CaPtPdGa2 (space group P4/nmm), (100) surface, 4.1 Å film by r2SCAN+SOC -> specific surface energy 1.09 J m⁻²
Ca2TiPb3O10 (space group P-1) by M08-HX -> theoretical E_gap 4.84 eV